ThPbLi2Cl8 (P-1) was studied in r2SCAN shifted to the HSE06 gap with spin–orbit coupling, where its onset of direct absorption at 1 per μm equals 4.63 eV, its calculated onset above band gap equals 0.02 eV, its onset of direct absorption at 10 per μm equals 4.64 eV, its direct absorption at 589 nm equals 0.00 per μm and its efficiency of an ideal solar cell 0.5 μm thick by direct absorption equals 0.0 %.
Within r2SCAN+U, cobalt chromate (I41md) is found to have a nearest neighbours (Co–O) of 1.86 Å and a nearest neighbours (Cr–O) of 1.87 Å.
Ga2In2Ca5 (Cmce) was studied in r2SCAN, where its colour CIELAB (L*) equals 80, its colour CIELAB (a*) equals -2, its colour CIELAB (b*) equals -2 and its colour CIELAB (C*) equals 3.
RuCoLa2Ge2 (P-4m2) was studied in r2SCAN, where its bulk modulus equals 66 GPa.
Within r2SCAN, Ga4Pd4Y3 (Immm) is found to have a nearest neighbours (Pd–Ga) of 2.55 Å, a nearest neighbours (Y–Pd) of 2.98 Å and a nearest neighbours (Y–Ga) of 3.05 Å.
PtRh6Ni (C2/m) was studied in r2SCAN, where its states at Fermi level with spin-orbit coupling equals 1.29 per eV per atom and its cohesive energy with spin-orbit coupling equals 5.15 eV/atom.
Ga2In2Ag (Ibam) was studied in r2SCAN, where its states at the Fermi level per eV per atom of its element (Ag 4d) equals 0.052, its states at the Fermi level per eV per atom of its element (In 5s) equals 0.055, its states at the Fermi level per eV per atom of its element (In 5p) equals 0.29, its states at the Fermi level per eV per atom of its element (Ga 4s) equals 0.060 and its states at the Fermi level per eV per atom of its element (Ga 4p) equals 0.38.
Within r2SCAN, Ce2TaIr4Si3 (P-4m2) is found to have a formation energy of -1.03 eV per atom.